{"formula": "zeta-Nb2O5", "case": "P_i", "xc": "r2SCAN", "remark": "the spin is unsure; a lower state may be missing", "unpaired electrons (charge +5)": 0.0, "unpaired electrons (charge +4)": 1}
{"formula": "Si–C bond cleavage in the SiC or SiCO cluster model SiF3-CH(SiH3)2 by OH⁻ in aqueous solution", "case": "3 added explicit waters, c(etchant) = 1 mol/L, along the associative path", "xc": "ωB97M-V/SMD//B3LYP-D4", "remark": "this method missed its lab check; in ωB97M-V/SMD it lies below a neighboring minimum, so is no barrier from that side", "Gibbs energy of the third transition state relative to the separated reactants (4 H transfers, 25 °C) [kJ/mol]": 44.0}
{"formula": "SiBr2N(CH3)2 adsorbed on Si-terminated NbSi2(10-12)", "xc": "rev-vdW-DF2", "remark": "some starts fell apart, so it may be short-lived", "net Bader charge on the adsorbate [e]": -0.58, "work function change on adsorption (one adsorbate per 1.53 nm²) [eV]": -0.23, "highest harmonic wavenumber of the adsorbate [cm-1]": 3054}
{"formula": "bond scission of adsorbed CH3C(CH3)OH that gives CH3C(CH3)O* and H* on molybdenum (110)", "xc": "rev-vdW-DF2", "O-H distance in the transition state (breaking bond) [Å]": 1.31, "magnitude of the transition state's imaginary frequency (rigid slab) [cm-1]": 1316, "net Bader charge on the adsorbate in the transition state [e]": -0.74, "zero-point correction to the forward barrier [eV]": -0.21}
{"formula": "bare monoclinic-phase ZrO2 (-111) substrate", "case": "S atom (in SH; bonded to H, and to Zr of the surface) of reacted H2S (split into SH (on Zr) and H (on O)), surface coverage 0.75 nm⁻²", "xc": "r²SCAN+rVV10", "remark": "other products may be lower", "bond length S-H [Å]": 1.34, "bond length S-Zr (to the surface) [Å]": 2.61, "height above the adsorbate-free surface's top heavy atom [Å]": 1.0}
{"formula": "a-Si3N4 with 4.3 NH2/nm² and 4.3 NH/nm²", "case": "methoxo(methyl)bis(methylcyclopentadienyl)hafnium adsorbed on a full inhibitor layer of acetic acid (bound by AcOH + NH2* → C2H3O2* + NH3; 4.3 per nm²), 1.16 nm² supercell", "xc": "transition-state theory on HSE06-D3(BJ)//r²SCAN+rVV10", "remark": "not checked against measurements; one patch of a glass that a learned potential made; the slab has a lower form; with estimated vibrations", "Arrhenius activation energy of molecular desorption (250 °C) [eV]": 0.76, "log10 of the rate constant of molecular desorption in s⁻¹ (150 °C)": 9.7, "log10 of the rate constant of molecular desorption in s⁻¹ (250 °C)": 11.5, "log10 of the rate constant of molecular desorption in s⁻¹ (350 °C)": 12.6}
{"formula": "gas-phase reaction Zn(dmap)2 + H2O → Zn(OH)(dmap) + Hdmap", "case": "dmap: 1-dimethylamino-2-propoxo", "xc": "ωB97M-V//PBE0-D3(BJ)", "remark": "not checked against measurements", "reaction enthalpy at 298 K [kJ/mol]": 48.8, "Gibbs energy of reaction at 298 K and 1 bar [kJ/mol]": 31, "Gibbs energy of reaction at 500 K and 1 bar [kJ/mol]": 17, "Gibbs energy of reaction at 700 K and 1 bar [kJ/mol]": 4}
{"formula": "wurtzite ZnO", "sg": "P63mc", "case": "F on O's site, charge +1, no free-carrier scattering, 1e20 defects/cm³", "xc": "HSE06 (partly with r²SCAN force constants) + T-matrix and Boltzmann transport", "remark": "the same calculation in r2SCAN missed its lab check on dopants that give free carriers; the defect's scattering is probably a little low; the longest shear waves are probably too slow", "mean phonon-defect scattering rate (0.5 THz) [ns⁻¹]": 0.0053, "mean phonon-defect scattering rate (1 THz) [ns⁻¹]": 0.084}
{"formula": "Ru(C2H5)Cp(CO)2 adsorbed on Ru(0001) precovered with 5.0 C2H5 per nm²", "case": "surface cell area 1.59 nm²", "xc": "r²SCAN+rVV10//rev-vdW-DF2", "remark": "the same calculation in rev-vdW-DF2 missed its lab check on clean surfaces; the layer rearranges into a higher form than its reference, and a lower one may exist; the search may have missed a lower arrangement of the layer", "adsorption energy (negative if bound) [eV]": -1.61}
{"formula": "Al7BN8", "sg": "Cm", "case": "Ga_Al, ordered-alloy cell, site 4b, N coordination number 4, mean interatomic distance to these N atoms 1.90 Å", "xc": "G0W0 from r²SCAN + r²SCAN relaxation energies", "remark": "a charge may not be stable; the host's gap may be too narrow; not converged with the cell's size; not checked against measurements", "transition level above valence band (+2/+1) [eV]": 1.12}
{"formula": "InGaZnO4 in the R3m structure with 2.78% Se occupancy of the O positions (dopant density 1.4×10²¹ cm⁻³)", "case": "crystal with Ga and Zn in separate layers, periodic array of neutral dopants, site beside 1 Ga and 3 Zn, at the undoped r2SCAN lattice, site symmetry m, no spin-orbit coupling", "xc": "TASK on r²SCAN geometries", "remark": "not checked against measurements; another form is close in energy, and other methods may prefer it", "dopant scattering potential for electrons (rms matrix element times cell volume, between states 0.73 Å⁻¹ apart and 1.51 eV from the band edge) [eV Å³]": 21}
{"formula": "bare Cu(111)", "case": "reaction Ta(NMe2)5 → C10H29N5Ta* + H* (by C-H scission; Ta(NMe2)5 = pentakis(dimethylamido)tantalum) at a full inhibitor layer of acetylacetone (enol) (bound by Hacac → C5H7O2* + ½ H2; 2.7 per nm²), 1.48 nm² cell, gas at 10 Pa", "xc": "transition-state theory on rev-vdW-DF2//r²SCAN+rVV10", "remark": "not checked against measurements; an unconfirmed saddle; the inhibitors move aside, over an unknown barrier; with estimated vibrations", "Arrhenius activation energy of the reaction from the adsorbed state (250 °C) [eV]": 1.37, "log10 of the rate constant of the reaction from the adsorbed state in s⁻¹ (250 °C)": 0.9, "log10 of the reaction probability per collision (250 °C)": -14.3}
{"formula": "cleavage of hydrogen from surface-bound W(CH3)6, with W(CH2)(CH3)5 and H both staying adsorbed, on tetragonal WSi2(112) terminated by silicon", "xc": "harmonic transition-state theory on optB88-vdW//rev-vdW-DF2", "remark": "the same calculation in rev-vdW-DF2 missed its lab check on barriers; only an estimate, as no saddle converged", "log10 of the forward rate constant in s⁻¹ (200 °C)": 5.5, "log10 of the forward rate constant in s⁻¹ (300 °C)": 6.5, "log10 of the forward rate constant in s⁻¹ (400 °C)": 7.2, "log10 of the backward rate constant in s⁻¹ (300 °C, per site at unit coverages)": -2.8, "log10 of the reaction probability per collision from the gas (300 °C)": -4.0}
{"formula": "the gas-phase dissociative electron attachment e⁻ + Ga(CF3)3 → Ga(CF3)2⁻ + CF3", "xc": "r²SCAN-D4//ωB97X-D3(BJ)", "remark": "not checked against measurements", "thermochemical threshold energy at 0 K [eV]": 0.05}
{"formula": "Hf0.5Zr0.5O2:La (18.8 cat%) in the monoclinic P21/c phase with compensating V_O on 4.69% of sites", "case": "zero pressure, one Hf13Zr13La6O61 SQS", "xc": "r²SCAN+rVV10", "mean static permittivity (at fixed strain)": 20.6, "lowest principal static permittivity (at fixed strain)": 17.7, "middle principal static permittivity (at fixed strain)": 20.6, "highest principal static permittivity (at fixed strain)": 23.6}
{"formula": "gas-phase reaction Si(CH3)3(OCH3) + SiF(OH)(OSiH3)2 → Si(CH3)3(OSiF(OSiH3)2) + CH3OH", "case": "second reactant: a molecular model of a silanol beside a fluoride; surface modeled: silica", "xc": "PBE0-D3(BJ)//ωB97X-D3(BJ)", "remark": "not checked against measurements", "reaction enthalpy at 298 K [kJ/mol]": -27.3}
{"formula": "gas-phase dissociative electron attachment e⁻ + Ni(EtCp)F → Ni(EtCp) + F⁻", "xc": "B2GP-PLYP-D3(BJ)//ωB97X-D3(BJ)", "remark": "not checked against measurements", "thermochemical threshold energy at 0 K [eV]": 1.33}
{"formula": "gas-phase dissociative ionization e⁻ + GaMe2(acac) → GaMe(acac) + CH3⁺ + 2 e⁻", "case": "acac: acetylacetonato", "xc": "r²SCAN-D4//ωB97X-D3(BJ)", "remark": "not checked against measurements", "thermochemical threshold energy at 0 K [eV]": 13.26}
{"formula": "α-cristobalite SiO2(101) with 4.9 single silanols per nm²", "case": "reaction O-H* + SiMe3(OMe) → O-SiMe2(OMe)* + CH4 (first ligand exchange), 1.63 nm² cell", "xc": "r²SCAN+rVV10", "remark": "not checked against measurements", "adsorption energy before reaction (negative if bound) [eV]": -0.81, "reaction energy (from the separated reactants to the separated products) [eV]": -1.90, "reaction energy (from the separated reactants to the adsorbed products, before desorption) [eV]": -2.08, "desorption energy of the gaseous product [eV]": 0.18}
{"formula": "aqueous conversion of [CuI(H2O)3] (distorted tetrahedral, singlet) to [CuI(H2O)] (linear, singlet)", "case": "balanced with H2O(l)", "xc": "ωB97M-V/SMD//B3LYP-D4 with no outer waters", "remark": "not checked against measurements", "standard Gibbs energy change at 25 °C [kJ/mol]": -9.9}
{"formula": "amorphous Al2O3 with 7.2 OH per 100 Å² of surface", "case": "reaction [C5H7O2]* + Mo(MeCp)(CO)2(NO) → [C5H7O2]Mo(MeCp)(CO)(NO)* + CO (Mo(MeCp)(CO)2(NO) = dicarbonyl(methylcyclopentadienyl)(nitrosyl)molybdenum) at a full inhibitor layer of acetylacetone (enol) (bound by Hacac + OH* → C5H7O2* + H2O; 3.6 per nm²), less one molecule per cell,, 1.11 nm² supercell", "xc": "HSE06-D3(BJ)//r²SCAN+rVV10", "remark": "not checked against measurements; an unconfirmed saddle; one patch of a glass that a learned potential made; the slab has a lower form", "transition-state energy (relative to the separated reactants) [eV]": 1.95, "activation barrier (from the adsorbed state) [eV]": 2.63}
{"formula": "cassiterite (SnO2)", "case": "Al_Sn, net charge -1 e", "xc": "HSE06", "distance from Al to O (the 4 nearest O) [Å]": 1.96, "stretching force constant between Al and O (the 4 nearest O) [eV/Å²]": 1.4, "distance from Al to O (the 5th to 6th nearest O) [Å]": 1.98, "stretching force constant between Al and O (the 5th to 6th nearest O) [eV/Å²]": 0.7}
{"formula": "monoclinic HfO2", "case": "vanadium-on-Hf substitution, charge +1, atom: Hf with 7 O at 2.03 to 2.20 Å, 3.9 Å from the defect", "xc": "HSE06 ΔSCF on r²SCAN geometries", "remark": "such values missed their lab check, which had only other elements; the frozen core may make Hf's shifts 10 to 20% too large", "core-level Hf 4f binding-energy shift (relative to the perfect crystal) [eV]": 0.40}
{"formula": "thermal ALD of RhAl on Al/Rh-terminated RhAl(110) from RhCl3, then Al(CH3)2Cl, then H2", "case": "doses: 10 Pa for 2 s then 100 Pa for 10 s then 100 Pa for 10 s, with 5 s purges", "xc": "a mean-field microkinetic model on r²SCAN+rVV10//rev-vdW-DF2 (worse than guessing on published processes)", "remark": "this model missed its lab check; growth from the precursor alone may be false; saturation is unsure, as dense layers rebuild the surface; unlimited, CVD-like growth from an endless supply of gas", "net Al growth per cycle (300 °C) [atoms/nm²]": 14, "net Rh growth per cycle (300 °C) [atoms/nm²]": 13, "net Al growth per cycle (400 °C) [atoms/nm²]": 290, "net Rh growth per cycle (400 °C) [atoms/nm²]": 280}
{"formula": "wurtzite AlN doped with 27.1% Sc on the cation sites", "case": "cell and ions relaxed to zero stress, one Al35Sc13N48 SQS cell, single ferroelectric domain", "xc": "PBEsol", "elastic constant C11 [GPa]": 308, "elastic constant C12 [GPa]": 145, "elastic constant C13 [GPa]": 130, "elastic constant C33 [GPa]": 218, "elastic constant C44 [GPa]": 97}
{"formula": "Pd3Sr2P3", "sg": "Immm", "case": "structure optimized with r2SCAN, axes chosen so that c > b > a", "xc": "PBEsol + Boltzmann transport with a constant mean free path", "remark": "the same calculation in r2SCAN missed its lab check; so anisotropic that a polycrystal's value can lie far from the mean", "apparent carrier density from the size of the mean Hall coefficient at 295 K [×10²² cm⁻³]": 1.12, "Hall mobility at 295 K per nm of mean free path [cm²/(V s)]": 2.05}
{"formula": "polar orthorhombic (Pca21) Hf0.5Zr0.5O2 with Ge on 3.12% of the cation sites", "case": "stress-free, one quasi-random Zr16Hf15GeO64 cell", "xc": "LDA", "remark": "not checked against measurements", "mean optical permittivity": 5.32}
{"formula": "180°-twisted (antiparallel) SnSe2 bilayer whose stacking slides from AbC AcB to AbC BaC", "case": "under a normal load of 4 GPa, stacking sequence read from the bottom, uppercase = anion", "xc": "optB86b-vdW", "remark": "not checked against measurements; sensitive to the choice of valence shells", "sliding barrier [meV per unit cell]": 69.62, "sliding barrier per area [meV/Å²]": 5.477, "peak interlayer shear stress [MPa]": 1239}
{"formula": "Pb-doped SnO2 (P42/mnm, 6.25% of Sn sites substituted, 1.7×10²¹ cm⁻³)", "case": "periodically doped with neutral impurities, r2SCAN cell parameters from before doping, excluding SOC", "xc": "TASK on r²SCAN geometries", "remark": "not checked against measurements", "number of free carriers per dopant in the host's bands": 0.00}
{"formula": "W grown pseudomorphically on the clean TiN(100) surface", "xc": "RPBE", "remark": "the same calculation in r2SCAN+rVV10 missed its lab check on wetting", "energy per atom to add monolayer 1 from the unstrained bulk metal (negative if it wets) [eV]": 2.07, "energy per atom to add monolayer 2 from the unstrained bulk metal [eV]": 0.04, "energy per atom to add monolayer 3 from the unstrained bulk metal [eV]": 0.39, "change in surface energy from the first monolayer, against the bulk metal [J/m²]": 3.72, "binding energy per atom of the first monolayer against free atoms (positive if bound) [eV]": 5.58}
{"formula": "titanium-doped Hf0.5Zr0.5O2 in the polar Pca2_1 phase, Ti on 12.5% of cation sites", "case": "(001)-oriented film at +2% biaxial strain, single Hf14Zr14Ti4O64 special quasirandom structure", "xc": "HSE06 on r²SCAN+rVV10 geometries", "remark": "not checked against measurements", "calculated band gap (counting any defect levels) [eV]": 4.7}
{"formula": "GaP", "case": "V_Ga-V_P, charge +1, spin 1/2, about Cs symmetry, nucleus: P with 4 Ga at 2.36 to 2.38 Å, 3.84 Å from the atom with the most spin", "xc": "HSE06", "remark": "the isotropic part lacks core polarization", "isotropic ³¹P hyperfine coupling a [MHz]": 31.9, "axial ³¹P hyperfine coupling b (A∥ = a + 2b) [MHz]": 16.0}